First-principles data

Bi in the symmetric tilt Σ3(112)/[1$\bar{1}$0] GB of fcc Cu, Γ = 1/0.63 atoms/nm²
functional: DFT (r2SCAN)
remark: this method missed its lab check
energy change on moving the solute from a substitutional site in bulk Cu to the most stable segregation site: -0.67 eV